First-principles data

| Compound | System | Method | Activation entropy at 298 K and 1 bar relative to the separated reactants on the singlet surface [J/(mol K)] | ΔE_ZPE (singlet TS minus separated reactants) [kJ mol⁻¹] |
|---|---|---|---|---|
| vapor-phase reaction of the amidinate Rh(Me-amd)(CO)2 with NH3 yielding RhH(Me-amd)(NH2)(CO)2 | Me-amd: N,N'-dimethylacetamidinate | ωB97X-D3(BJ) | -148.3 | -5.6 |